Calculated properties

formula  symmetry  functional  result
K2CrHf2Se6  #12  r²SCAN+rVV10 shifted to the HSE06 gap  refractive index at 589 nm 1.95
BaSr2IrO5  #71  r²SCAN shifted to the HSE06 gap  refractive index at 589 nm 1.47
Ag5CoF8  #82  r²SCAN+U shifted to the HSE06 gap  refractive index at 589 nm 1.55
Rb4RuO5  #5  r²SCAN shifted to the HSE06 gap  refractive index at 589 nm (at 5° from b) 1.88; refractive index at 589 nm (at 59° from a) 1.91; refractive index at 589 nm (at 20° from c) 2.11
TlPdTc2O8  #2  r²SCAN shifted to the HSE06 gap  refractive index at 589 nm (at 12° from b) 2.36; refractive index at 589 nm (at 30° from a) 2.41; refractive index at 589 nm (at 40° from c) 3.06
AgCd2WO6  C2/m  r²SCAN shifted to the HSE06 gap  refractive index at 589 nm 1.91
C10H4Cl2N4S4  #14  r²SCAN+rVV10 shifted to the HSE06 gap  refractive index at 589 nm 3.46
Rb(O2)3  #15  r²SCAN shifted to the HSE06 gap  refractive index at 589 nm 1.20